## YPdAs in P63mc
HSE06 results
electronic density of states near the Fermi level (within about 0.2 eV): 0.204 states/eV per atom

## La2ZrScGe2 in Immm, at 4 GPa
BEEF-vdW results
electronic density of states near the Fermi level (within about 0.2 eV): 1.334 states/eV per atom

## Zr2TiRh3 in P4/mmm
LDA results
electronic density of states near the Fermi level (within about 0.2 eV): 0.941 states/eV per atom

## tetragonal MgPt4AgSb in P4/mmm
HSE12+SOC results
electronic density of states near the Fermi level (within about 0.2 eV): 0.166 states/eV per atom

## cubic VRh in Pm-3m
GGA-PBEsol results
electronic density of states near the Fermi level (within about 0.2 eV): 1.545 states/eV per atom
Fermi-surface average of v_F: 3.002 10⁵ m/s
spin polarisation in the vicinity of the Fermi level: 48.20 %
largest on-site spin moment: 1.189 μB

## L12 Ni3Sn in Pm-3m, -1.5% isotropic strain within the (001) plane
revTPSS results
electronic density of states near the Fermi level (within about 0.2 eV): 0.645 states/eV per atom
Fermi-surface average of v_F: 1.597 10⁵ m/s
strain energy per atom: 5.088 meV atom⁻¹
direction-averaged in-plane stress σ_ip (positive for tension): -4.527 GPa

## tetragonal SrRu2As2 in I4/mmm
WC results
electronic density of states near the Fermi level (within about 0.2 eV): 0.359 states/eV per atom

## hexagonal TaAs in P-62m
optB88-vdW results
electronic density of states near the Fermi level (within about 0.2 eV): 0.466 states/eV per atom

## cubic IrRhCdAl in F-43m
OFR2 results
electronic density of states near the Fermi level (within about 0.2 eV): 0.308 states/eV per atom
Fermi-surface average of v_F: 7.555 10⁵ m/s

## tetragonal BaYSb in P4/nmm, fixed BaCaSb cell
GGA-PBEsol results
remark: doubtful: the average over energy may be far from the value at the Fermi level itself, and can even change the other way
electronic density of states near the Fermi level (within about 0.2 eV): 1.653 states/eV per atom

## hexagonal ZnCo3Ge2 in P6/mmm
HSE03 results
electronic density of states near the Fermi level (within about 0.2 eV): 0.220 states/eV per atom
spin polarisation in the vicinity of the Fermi level: -22.00 %
largest on-site spin moment: 1.476 μB

## hexagonal CaAuSi in P-6m2, fixed SrAuSi cell
rev-vdW-DF2 results
electronic density of states near the Fermi level (within about 0.2 eV): 0.474 states/eV per atom
Fermi-surface average of v_F: 6.457 10⁵ m/s